We ran the Boltzmann equation for a metal (on r2SCAN's electron-phonon coupling, with PBEsol's spin-orbit correction) on Mo3Ta (#123) (spin-orbit: if heavy) and found that its phonon-limited electrical resistivity at 300 K is 4.94 μΩ-cm, its r2SCAN electrical resistivity anisotropy ratio (max/min, including any SOC correction) is 1.04, its electronic mean free path ℓ at T = 300 K from r²SCAN, with any spin–orbit coupling correction included is 19.9 nm, its Drude relaxation time at 300 K (r2SCAN, with any spin-orbit correction) is 20.0 fs and its r2SCAN resistivity of a square wire of width 8 nm at 300 K, including any spin-orbit correction is 15.7 μΩ-cm. When Cu4Pd4Ba5 (#166) (spin-orbit: if heavy) is calculated with phonons alone in r2SCAN, at 300 K, the phonon-limited electrical resistivity at 300 K is 18.30 μΩ-cm and the electronic mean free path ℓ at T = 300 K from r²SCAN, with any spin–orbit coupling correction included is 13.7 nm.